- ordered Cs<sub>1.5</sub>Na<sub>0.5</sub>CO<sub>3</sub> [P-3m1, no. 164]: r2SCAN shifted to the HSE06 gap energy at which direct absorption first reaches 1 per micrometre 6.40 eV, calculated optical absorption onset relative to E<sub>g</sub> 1.26 eV, energy at which direct absorption first reaches 10 per micrometre 7.63 eV, α<sub>dir</sub>(589 nm) 0.00 per μm, η<sub>max</sub> of an ideal 0.5 μm thick solar cell (direct transitions only) 0.0 %
- Cr<sub>2</sub>LaSi<sub>2</sub>C [P4/mmm, no. 123]: r2SCAN (remark: metallic, and in good metals electrons carry most of the heat) bulk/shear modulus ratio 1.40, longitudinal sound velocity 6.96 km s⁻¹, transverse elastic wave velocity v<sub>t</sub> 4.21 km s⁻¹, average sound speed v<sub>avg</sub> 4.65 km s⁻¹, Debye temperature 562 K, minimum phonon thermal conductivity 1.4 W/(m K)
- K2PuPd3H12 [R-3m]: r2SCAN Drude plasma energy ħΩ_p 3.44 eV, RMS Fermi velocity 5.37 ×10⁵ m/s, ρλ 26.0 ×10⁻¹⁶ Ω m², ħω_p,min 0.57 eV, maximum plasma energy ħω_p 4.20 eV, electrical resistivity times electron mean free path (ρ·λ) for transport along the best axis 17.6 ×10⁻¹⁶ Ω m²
- HgNpO2(TeO3)2 [C2/m]: r2SCAN+rVV10 shifted to the HSE06 gap refractive index in the long-wavelength limit 2.01, electronic part of the relative permittivity (ε<sub>el</sub>) 4.06, RI at 589 nm 2.06, birefringence in the long-wavelength limit 0.095, birefringence at a wavelength of 589 nm 0.094, Abbe number 33